r²SCAN gives an O atom (bonded to 1 Ga and 2 Zn; 3.61 Å from the defect) at interstitial H (charge -1; as a hydroxyl; nearest metals Zn at 2.5 Å, In at 2.6 Å, Zn at 2.6 Å, In at 3.0 Å and Zn at 3.0 Å) in amorphous InGaZnO4 of low density (4.75 g/cm³) (remark: such values missed their lab check; a learned potential made the glass; it may ionize in a larger cell; metals trap two of the electrons, and in HSE06 such forms are almost never as stable as charge +1) a quadrupole coupling C_Q of ¹⁷O of 4.62 MHz and a field-gradient asymmetry η of 0.71. LAK on r2SCAN geometries predicts that an O atom (bonded to 4 Zn; 3.07 Å from the defect) at an O vacancy holding one H (charge -1; as H on metal; the missing O was bonded to 1 Ga and 3 Zn; nearest metals Zn at 1.4 Å, Zn at 1.4 Å, Zn at 1.6 Å, Zn at 3.4 Å and Zn at 3.4 Å) in amorphous In-Ga-Zn oxide (In:Ga:Zn = 1:3:6) (remark: such values missed their lab check; a learned potential made the glass; metals trap two of the electrons, and in HSE06 such forms are almost never as stable as charge +1; the sign means little, as η is near 1) has a quadrupole coupling C_Q of ¹⁷O of 2.03 MHz. r²SCAN predicts that an O atom (bonded to 2 In and 1 Ga; 3.55 Å from the defect) at interstitial H (charge -1; as a hydroxyl; nearest metals Zn at 2.5 Å, In at 2.6 Å, In at 2.6 Å, Zn at 2.9 Å and Ga at 3.0 Å) in a-InGaZnO (In:Ga:Zn = 2:2:1) (remark: such values missed their lab check; a learned potential made the glass; metals trap two of the electrons, and in HSE06 such forms are almost never as stable as charge +1; includes a lasting rearrangement of the glass) has a quadrupole coupling C_Q of ¹⁷O of 4.92 MHz and a field-gradient asymmetry η of 0.83. LAK on r2SCAN geometries predicts that an O atom (bonded to 3 Ga at 1.84 to 1.89 Å) in a-GaZnO (Ga:Zn = 5:1) (quenched structure 2, no defects) (remark: such values missed their lab check; a learned potential made the glass) has a quadrupole coupling C_Q of ¹⁷O of 6.01 MHz. LAK on r2SCAN geometries gives an O atom (bonded to 3 Ga; 3.57 Å from the defect) at interstitial H (charge -1; as a hydroxyl; nearest metals Ga at 2.0 Å, Ga at 2.5 Å, Ga at 2.5 Å, Ga at 3.1 Å and Ga at 3.7 Å) in a-Ga2O3 (remark: such values missed their lab check; a learned potential made the glass; metals trap two of the electrons, and in HSE06 such forms are almost never as stable as charge +1) a quadrupole coupling C_Q of ¹⁷O of 4.15 MHz. r²SCAN predicts that an O atom (bonded to 1 In and 3 Zn; 3.35 Å from the defect) at an O vacancy (charge 0; the missing O was bonded to 2 Ga and 1 Zn; nearest metals Ga at 1.6 Å, Ga at 1.7 Å, Zn at 1.8 Å, Ga at 3.7 Å and Zn at 3.9 Å) in a-InGaZnO (In:Ga:Zn = 1:3:2) (remark: such values missed their lab check; a learned potential made the glass; the sign means little, as η is near 1) has a quadrupole coupling C_Q of ¹⁷O of -2.58 MHz and a field-gradient asymmetry η of 0.98. LAK on r2SCAN geometries predicts that an O atom (bonded to 2 In and 1 Ga at 1.85 to 2.25 Å) in a-InGaO (In:Ga = 2:1) (quenched structure 2, no defects) (remark: such values missed their lab check; a learned potential made the glass) has a quadrupole coupling C_Q of ¹⁷O of -2.38 MHz. r2SCAN with semicore states gives an O atom (bonded to 2 In and 2 Zn at 1.95 to 2.34 Å) in amorphous In-Ga-Zn oxide (In:Ga:Zn = 2:1:1) (defect-free, quenched sample 4) (remark: such values missed their lab check; a learned potential made the glass) a quadrupole coupling C_Q of ¹⁷O of 1.28 MHz. r²SCAN predicts that an O atom (bonded to 1 In and 2 Ga; 3.69 Å from the defect) at an O vacancy holding two H (charge +2; as one H on metal and a hydroxyl; the missing O was bonded to 1 In, 1 Ga and 2 Zn; nearest metals Zn at 1.7 Å, Ga at 2.0 Å, Zn at 2.1 Å, In at 3.0 Å and Ga at 3.4 Å) in a-InGaZnO (In:Ga:Zn = 3:1:2) (remark: such values missed their lab check; a learned potential made the glass; includes a lasting rearrangement of the glass) has a quadrupole coupling C_Q of ¹⁷O of 5.14 MHz and a field-gradient asymmetry η of 0.25. r²SCAN gives an O atom (bonded to 3 In and 1 Zn; 3.09 Å from the defect) at an O vacancy holding two H (charge +2; as one H on metal and a hydroxyl; the missing O was bonded to 3 In and 1 Zn; nearest metals Zn at 1.9 Å, In at 2.0 Å, In at 2.3 Å, In at 2.9 Å and Zn at 3.7 Å) in a-InGaZnO (In:Ga:Zn = 1:1:2) (remark: such values missed their lab check; a learned potential made the glass) a quadrupole coupling C_Q of ¹⁷O of -2.28 MHz and a field-gradient asymmetry η of 0.42. LAK on r2SCAN geometries gives an O atom (bonded to 4 Zn; 3.52 Å from the defect) at interstitial H (charge -1; as a hydroxyl; nearest metals Zn at 2.4 Å, Zn at 2.4 Å, In at 2.5 Å, In at 2.6 Å and Zn at 3.4 Å) in a-InZnO (In:Zn = 1:3) (remark: such values missed their lab check; a learned potential made the glass; it may ionize in a larger cell; metals trap two of the electrons, and in HSE06 such forms are almost never as stable as charge +1) a quadrupole coupling C_Q of ¹⁷O of 2.39 MHz.